First-principles data

| formula | space group | theory | result |
|---|---|---|---|
| BaMgB12 | Fm-3m | r2SCAN | smallest boron–boron separation d_min 1.70 Å; dNN(Ba–B) 3.08 Å; dNN(Mg–B) 3.08 Å |
| CoCuP | No. 129 | r2SCAN | ħω_p 4.26 eV; root-mean-square Fermi velocity 3.58 ×10⁵ m/s; product of resistivity and mean free path 11.0 ×10⁻¹⁶ Ω m²; plasma frequency along the direction where it is lowest 3.42 eV; highest plasma frequency ωp in any direction 4.62 eV; product of resistivity and electron mean free path along the most favourable axis 9.82 ×10⁻¹⁶ Ω m² |
| In2RhZr | No. 139 | r2SCAN | Im ε_inter at ħω = 0.5 eV 49; Im ε_inter at ħω = 0.75 eV 36; Im ε_inter at ħω = 1 eV 45; Im ε_inter at ħω = 1.25 eV 39; Im ε_inter at ħω = 1.5 eV 35; Im ε_inter at ħω = 2 eV 25 |
| As2Pd8Te | No. 12 | r2SCAN | bulk modulus B0 136 GPa |
| CaZr(AsO4)2 | I-4m2 | r2SCAN | energy separation ΔE to the next valence band 0.06 eV |
| LuO6SbSr2 | No. 148 | r2SCAN | number of electrons in occupied 5d states per Lu atom 1.3; band center ε_5d − E_VBM of occupied Lu states -2.52 eV; number of electrons in occupied 4f states per Lu atom 14; band center ε_4f − E_VBM of occupied Lu states -1.32 eV; number of electrons in occupied 5s states per Sb atom 0.7; band center ε_5s − E_VBM of occupied Sb states -7.43 eV |
| BaPt6Si4 | No. 1 | r2SCAN | partial DOS of Ba 5d states at EF per eV and Ba atom 0.27; partial DOS of Pt 5d states at EF per eV and Pt atom 0.23; partial DOS of Si 3p states at EF per eV and Si atom 0.31 |
| Br6In2RbU | No. 146 | r2SCAN+U | number of electrons in occupied 4p states per Rb atom 6.0; band center ε_4p − E_VBM of occupied Rb states -11.38 eV; number of electrons in occupied 5s states per In atom 1.9; band center ε_5s − E_VBM of occupied In states -3.41 eV; number of electrons in occupied 5p states per In atom 0.8; number of electrons in occupied 6d states per U atom 1.7 |
| AlCu3La3 | No. 63 | r2SCAN | optical absorption per unit volume of a small spherical particle in water between 400 and 700 nm 24 μm²/μm³; optical absorption per unit volume of a small spherical particle in water between 700 and 1350 nm 4.1 μm²/μm³ |
| (NH4)2FeF5·H2O | No. 60 | r2SCAN+U+rVV10 | number of electrons in occupied 2p states per N atom 4.2; band center ε_2p − E_VBM of occupied N states -6.07 eV; number of electrons in occupied 1s states per H atom 0.4; band center ε_1s − E_VBM of occupied H states -6.25 eV; number of electrons in occupied 3d states per Fe atom 5.5; band center ε_3d − E_VBM of occupied Fe states -4.99 eV |
| F6FrGaMn | No. 74 | r2SCAN+U | average volume per atom 16 Å3/atom |
| C2RuSc2 | No. 127 | HSE06 | theoretical band gap Eg 0.0 eV |